First-principles data

platinum in Fm-3m, Zn replacing Pt at the coherent twin interface with (111) twin plane
functional: PBEsol on r2SCAN geometries
remark: not checked against measurements
ΔE_seg (site adjacent to the fault plane, nearest position, negative = segregation favored): 0.016 eV
E_seg at the most stable site near the fault, negative for binding: -0.011 eV